Computed values

Formula, Symmetry, Case, Functional, Remark, Result
"hexagonal SiC (4H, P6₃mc) containing 7.6×10²⁰ Ti atoms/cm³ in place of 1.56% of the C atoms", -, "ordered neutral k-site dopants, 4 Si neighbors, undoped-host lattice (r2SCAN), site sym. m, w/o SOC", LAK on r2SCAN geometries, not checked against measurements, "calculated lowest in-gap IB mean energy, E − E_VBM 1.13 eV; calculated bottom of the lowest dopant-induced band in the gap, with respect to the VBM 1.00 eV; calculated upper edge of the lowest impurity band in the forbidden gap relative to the valence-band top 1.27 eV; occupancy of the lowest-energy impurity band lying in the gap 100 %; localization on Ti of the lowest impurity band in the gap 45 %; projection onto Ti's neighbours of the lowest-lying in-gap impurity band 24 %"
amorphous indium gallium zinc oxide with an atomic ratio of In:Ga:Zn = 2:1:1, -, "O atom (bonded to 3 In and 1 Ga; 3.56 Å from the defect) at an O vacancy with one H 2.6 Å away (charge -1; as H on metal; the missing O was bonded to 2 In and 2 Zn; the metals nearest to the vacant site are Zn at 1.6 Å, In at 1.9 Å, In at 2.1 Å, Zn at 2.5 Å and Zn at 3.5 Å)", LAK on r2SCAN geometries, "such values missed their lab check; a learned potential made the glass; metals trap two of the electrons, and in HSE06 such forms are almost never as stable as charge +1", C_Q (e²qQ/h) of ¹⁷O 3.10 MHz
amorphous In-Ga-Zn oxide (In:Ga:Zn = 1:4:1), -, "In atom (with a share of the trapped electrons; neighbours O at 2.15, 2.16, 2.19, 2.39 and 2.43 Å; nearest metal In at 2.84 Å; 3.07 Å from the defect) at interstitial H (charge -1; as a hydroxyl; nearest metals Zn at 2.7 Å, In at 2.7 Å, In at 3.1 Å, Zn at 3.2 Å and Ga at 3.3 Å)", LAK on r2SCAN geometries, "such values missed their lab check, which had only other elements; a learned potential made the glass; metals trap two of the electrons, and in HSE06 such forms are almost never as stable as charge +1", ¹¹⁵In NMR quadrupolar coupling parameter C_Q 200 MHz; asymmetry parameter η of the electric field gradient tensor 0.72
monoclinic ZrO2, P21/c, "C_{O} center, O sublattice position coordinated by 3 Zr atoms, mean separation 2.09 Å, total spin magnetization 0 μB (charge state +4), 1 μB (charge state +3)", r2SCAN, it has rearranged away from the named sites; such energies were too low in their lab check, vertical emission energy for radiative electron capture at charge state +4 1.26 eV; vertical photoionisation energy for electron release from charge state +3 3.53 eV
Si0.5Ge0.5(100)-(2×1) slab with every dimer atom bonded to a single H, -, "etch step H(g) → H (on its neighbour Si), with the surface's Ge-Si parted (the first reaction of H• near the Ge-Si dimer bond of (*Si)2(*SiH)GeH), near the site: one Si atom starts bonded to H at 1.49, Ge at 2.38, Ge at 2.39, Ge at 2.44 Å, 1.22 nm² cell", r2SCAN+rVV10, one random arrangement of the alloy, product-state length of the new Si-H bond 1.50 angstrom
uncovered (111) face of iridium, -, "surface Ir atom (bonded to 9 Ir, and to 2 C of the adsorbate; 0.2 Å above the adsorbate-free surface's top heavy atom) beside intact adsorbed CoCp2, at a coverage of 0.98/nm²", r2SCAN on r2SCAN+rVV10 geometries, "partly dissociated, with a bond stretched by over 18%; may be in another magnetic state", "Bader atomic charge q(Ir) in the electronic ground state 0.06 e; Bader charge on Ir in the core-hole state, including the charge of the hole -0.10 e"
zinc-blende InP, F-43m, "S on P's site next to a vacancy of P, in the lowest form on its migration path", HSE06, the pair may not be bound; the same calculation in r2SCAN missed its lab check, "V_rel (q = +2, EF = VBM) -2.6 Å3; relaxation volume of the defect with charge +2, electron chemical potential at the CBM 25.8 Å3"
N at the Σ17 (530)[001] symmetric tilt grain boundary in bcc W, -, "interstitial, 3.42 solute atoms per nm²", PBEsol + SOC + Landauer transport, the same calculation in r2SCAN missed its lab check on pure metals' clean boundaries; the solute changed the boundary's structure; the functionals differ widely on the added resistance; may not be converged, ΔRA relative to the clean boundary 0.030 fΩ m²; ASR (area-specific resistance) 1.65 fΩ m²; mean electron reflectivity 56.4 %; G/A (Landauer) 0.3411 ×10¹⁵ S/m²
Ta5N6, P63/mcm, Ni on N's site, optB86b-vdW on r2SCAN geometries, not checked against measurements, "defect formation energy of dissolved Ni, chemical potentials set by bulk Ni and N2 3.13 eV"
hydroxylated α-Al2O3(0001) (15.3 bridging OH nm⁻²), -, "reaction O-H* + (O)2Ta(NtBu)(NEt2)* → (O)3Ta(NtBu)* + HNEt2 (later ligand exchange; following O-H* + Ta(NtBu)(NEt2)3 → O-Ta(NtBu)(NEt2)2* + HNEt2 and then O-H* + O-Ta(NtBu)(NEt2)2* → (O)2Ta(NtBu)(NEt2)* + HNEt2; the grafted Ta is bonded to two O and one OH of the surface), 1.37 nm² surface cell", HSE06-D3(BJ)//r2SCAN+rVV10, r2SCAN+rVV10 missed its lab check on barriers, "barrier height ΔE‡ 0.24 eV; ΔE‡_rev (adsorbed products → TS) 0.69 eV; overall barrier height including desorption, max(Ej − Ei) over all states i and later states j 0.99 eV"
amorphous In-Ga oxide (In:Ga = 2:1), -, "O atom (bonded to 4 In; 3.59 Å from the defect) at interstitial H (charge -1; as a hydroxyl; nearest metals In at 2.8 Å, In at 2.8 Å, In at 3.0 Å, In at 3.0 Å and In at 3.2 Å)", LAK on r2SCAN geometries, "such values missed their lab check; a learned potential made the glass; metals trap two of the electrons, and in HSE06 such forms are almost never as stable as charge +1; includes a lasting rearrangement of the glass", C_Q (e²qQ/h) of ¹⁷O 2.32 MHz
Hf_Ga near the a-HfO2/a-InGa3Zn2O8 interface, -, "5-coordinated site (all O) in amorphous InGa3Zn2O8, 1.3 Å away from interface 1", r2SCAN, one site in one model; shallow levels aren't counted; includes a wider rearrangement of the stack, equilibrium charge state over the entire bandgap of amorphous InGa3Zn2O8 1 e
rutile TiO2, P42/mnm, "Ni on Ti's site, charge +2, spin 1, about Cs symmetry, nucleus: Ni with 6 O at 1.85 to 1.87 Å, part of the defect, 1.86 Å from the atom with the most spin", r2SCAN on HSE06 geometries, "transition-metal guests' couplings missed their lab check; a lower, rearranged state exists; the ground state is unsure; much of the isotropic part may be the PAW potential's error; the orbital term is left out, and may be large", ⁶¹Ni isotropic hyperfine coupling constant a_iso 18.0 MHz
amorphous-phase Hf2Si2O5N2, -, "one triplet O2 molecule, at one cell's bottleneck, in a ring of 2 Hf, 4 Si, 2 N and 4 O atoms, centred 1.84 Å from the nearest atom of the undisturbed glass, closest contact O to O 2.32 Å", r2SCAN+rVV10, "not checked against measurements; a learned potential made the glass; the search can miss sites where the gas takes an electron or reacts; for the intact gas, which may also react with the glass; the gas is partly an ion, which semilocal DFT favours; some of the gas's spin passes to the glass", "diffusion barrier (highest point on the lowest-barrier path through the glass, relative to the lowest-energy site) 2.37 eV"
HfO2, Pca21, "Ta on Hf's site, charge -2, spin 1/2, about C1 symmetry, nucleus: Hf with 7 O at 2.05 to 2.44 Å, 3.09 Å from the atom with the most spin", HSE06, hardly checked against measurements for such a metal; this charge is never the stable one; the electron may be partly the host's own; the isotropic part lacks core polarization, ¹⁷⁷Hf principal hyperfine coupling constant (smallest in magnitude) 13.3 MHz; intermediate-magnitude principal value of the ¹⁷⁷Hf hyperfine tensor 16.4 MHz; hafnium-177 hyperfine interaction tensor eigenvalue farthest from zero 26.3 MHz
interstitial Ga near the interface of amorphous SiO2 on amorphous InGaZnO4 (model 2), -, "2.3 Å into the amorphous SiO2 from interface 2, bonded to 4 O at charge +3, bonded to 1 O at charge +1", TASK, one site in one model; not converged with the cell's size; its depth differs with its charge; the same calculation in HSE06 missed its lab check, effective correlation energy U for defect charge q = +2 -0.49 eV